Computed values

| Compound | Space group | Theory | Remark | Result |
|---|---|---|---|---|
| Cd2 O7 V2 | C2/m | r²SCAN | - | self-trapping energy of the electron polaron 0.26 eV; self-trapped electron level depth 0.83 eV |
| O26 Si4 Sr3 Ta6 | P-62m | r²SCAN | no self-trapped carrier was found | self-trapping energy of the electron polaron 0.00 eV |
| Na2UTiO6 | P21/c | r²SCAN | - | self-trapping energy of the electron polaron 0.78 eV; self-trapped electron level depth 1.51 eV |
| Cd3Al2Ge3O12 | Ia-3d | r2SCAN+rVV10 | no self-trapped carrier was found | self-trapping energy of the electron polaron 0.00 eV |